Computed values

r2SCAN meta-GGA gives Zn2SiO4 (R-3) a ΔHf of -2.26 eV atom⁻¹. In experiments on Zn2SiO4 (R-3), the formation enthalpy is -1584 kJ/mol, or -2.345 eV/atom (willemite, 298 K).

DFT (PBE) predicts that CsCo₂S₂ (I4/mmm) has a site magnetic moment (max.) of 0.80 μB, a spontaneous magnetization of 0.21 T, an abs(P(EF)) of 52 % and a min(E_non-FM) − EFM of 2 meV per magnetic atom.